Simulation summary

La3 Pd4 Zn2 [C2/m, no. 12] / DFT (r2SCAN) / bulk modulus: 76 GPa